DFT (r2SCAN) gives Li5Ta6Se12 (space group P31m) a bulk elastic modulus of 65 GPa.
DFT (r2SCAN) predicts that orthorhombic CaRuAl (space group Imma) has a bulk elastic modulus of 97 GPa.
DFT (r2SCAN) predicts that tetragonal Zn2PCl (space group I-42d) has a bulk elastic modulus of 46 GPa.
DFT (r2SCAN) predicts that triclinic Ti7C6 (space group P-1) has a bulk elastic modulus of 220 GPa.
DFT (r2SCAN) predicts that MgZn3Te4 (space group I-42m) has a bulk elastic modulus of 46 GPa.
DFT (r2SCAN) gives triclinic Cs5SbTe4O4F26 (space group P1) a bulk elastic modulus of 14 GPa.
DFT (r2SCAN) predicts that MgCrTi2N4 (space group I-4m2) has a bulk elastic modulus of 254 GPa.
r2SCAN+rVV10 predicts that antifluorite K2O (space group Fm-3m) has a bulk elastic modulus of 34 GPa.
DFT (r2SCAN) predicts that hexagonal Pt6InGa5 (space group P-62m) has a bulk elastic modulus of 151 GPa.
DFT (r2SCAN) gives D03 FeCo3 a bulk elastic modulus of 204 GPa.
r2SCAN+rVV10 gives rhombohedral Bi5Se8 (space group R-3m) a bulk elastic modulus of 33 GPa.
DFT (r2SCAN) predicts that orthorhombic Nb2Al2GeSi (space group Pmma) has a bulk elastic modulus of 148 GPa.
DFT (r2SCAN) gives tetragonal Ti2Ru4SnGe (space group I4_1/amd) a bulk elastic modulus of 236 GPa.
r2SCAN+rVV10 gives rhombohedral SiNF (space group R3m) a bulk elastic modulus of 85 GPa.
DFT (r2SCAN) predicts that cubic Co2NiSi (space group F-43m) has a bulk elastic modulus of 217 GPa.
DFT (r2SCAN) predicts that Zr32N43 (space group P-1) has a bulk elastic modulus of 189 GPa.
DFT (r2SCAN) predicts that orthorhombic Ba2ZrO3 (space group Immm) has a bulk elastic modulus of 83 GPa.
DFT (r2SCAN) gives rhombohedral Ta4Nb3C6 (space group R3) a bulk elastic modulus of 270 GPa.
r2SCAN+U gives Zn2GaMo3O8 (space group P43212) a bulk elastic modulus of 170 GPa.
DFT (r2SCAN) gives Li3La4ZnSbO4Te3 (space group Cm) a bulk elastic modulus of 58 GPa.
r2SCAN+rVV10 gives tetragonal RbKLi2O2 (space group P4/nmm) a bulk elastic modulus of 37 GPa.
DFT (r2SCAN) gives trigonal Sc4As3Se (space group P-3m1) a bulk elastic modulus of 89 GPa.
r2SCAN+rVV10 predicts that Cs2RbBi2Ta3O12 (space group C2/m) has a bulk elastic modulus of 52 GPa.
DFT (r2SCAN) gives rhombohedral Sr3Sn2Se2S3 (space group R-3m) a bulk elastic modulus of 52 GPa.